First-principles data

Task: estimate the r2SCAN+rVV10 result for a surface O atom (bonded to 2 Hf, and to Mo of the adsorbate; 0.3 Å below the adsorbate-free surface's top heavy atom) beside intact adsorbed MoF6 on fluorinated monoclinic HfO2(001), with 7.6 bridging F per nm² (coverage 0.95 per nm²) (remark: one of several forms of this termination; the surface is metastable, as it has a lower form; partly dissociated, with a bond stretched by over 18%; at best metastable, as a reacted form is lower).
Answer: shortest bond length O-Hf 2.13 Å, longest bond length O-Hf 2.14 Å and bond length O-Mo (to the adsorbate) 1.84 Å